DFT results

r2SCAN run on InIr₃Te₅ in P2/m finished: V/N = 24 Å^3/atom
r2SCAN run on Pd₃PtAg₃ in R3̄ finished: electronic density of states N(EF) with SO coupling = 0.71 per eV per atom
r2SCAN run on Y₂Mg₃Fe₂ in Cmmm finished: largest magnetic moment from the spin density integrated over an atomic sphere = 2.58 μ_B
r²SCAN+rVV10 run on K₃Na₃SnBr₈ in R3̄m finished: electron eff. mass (ab plane) = 0.56 m_e, me* along c = 3.0 m_e